bare W(110), reaction Hf(NMe2)4 → C8H23HfN4* + H* (by C-H scission; Hf(NMe2)4 = tetrakis(dimethylamido)hafnium) at a full inhibitor layer of trichloro(propyl)silane (bound by Si(nPr)Cl3 → SiC3H7* + 3 Cl*; 1.3 per nm²), less one molecule per cell,, 1.48 nm² cell | r2SCAN+rVV10 (remark: the inhibitors move aside, over an unknown barrier) | Bader atomic charge of the W atom taking part in the reaction, at the transition state: 0.22 e | Bader atomic charge of the C atom taking part in the reaction, at the transition state: 0.16 e | Bader atomic charge of the H atom taking part in the reaction, at the transition state: -0.15 e